[HSE06 hybrid DFT] 4H-CSi, vanadium-on-silicon substitution complexed with a phosphorus-on-silicon substitution, 4H polytype, charge +1, spin 1/2, on the quasi-cubic site of Si and the quasi-cubic site of Si, about C1 symmetry, nucleus: Si with 4 C at 1.87 to 1.89 Å, 3.1 Å from the atom with the most spin (remark: the isotropic part lacks core polarization): isotropic ²⁹Si hyperfine coupling a = -25.1 MHz, axial ²⁹Si hyperfine coupling b (A∥ = a + 2b) = -1.99 MHz